Simulation summary

The (010) surface of WNbO4 in Cmmm (3.5 Å film) was studied in GGA-PBEsol, where its density of states within about 0.2 eV of the Fermi level equals 0.536 states/eV per atom. Within GGA-PBEsol, a (010)-oriented surface of ordered Hf0.5Ti0.5Si2 in Amm2, #38 (3.6 Å film) is found to have a density of states within about 0.2 eV of the Fermi level of 0.975 states/eV per atom. The (110) surface of tetragonal CrB in I41/amd (6.1 Å film) was studied in GGA-PBEsol (remark: doubtful), where its density of states within about 0.2 eV of the Fermi level equals 0.719 states/eV per atom. A (010)-oriented surface of CoGeNiSi in Pmc2_1, #26 (11.8 Å film) was studied in GGA-PBE, where its density of states within about 0.2 eV of the Fermi level equals 0.379 states/eV per atom. A (010)-oriented surface of ordered W0.5Mo0.5 in Cmmm, #65 (4.5 Å film) was studied in optB88-vdW, where its density of states within about 0.2 eV of the Fermi level equals 0.883 states/eV per atom. GeNi in R-3m, #166 was studied in DFT-LDA, where its density of states within about 0.2 eV of the Fermi level equals 0.641 states/eV per atom and its mean Fermi velocity equals 4.322 10⁵ m/s. A (111)-oriented surface of fluorite-type NiSi2 (6.3 Å film) was studied in AM05, where its density of states within about 0.2 eV of the Fermi level equals 0.457 states/eV per atom. Within r²SCAN, a (001) slab of BV (about 9 Å thick, with W for the outermost V) is found to have a density of states within about 0.2 eV of the Fermi level of 0.522 states/eV per atom.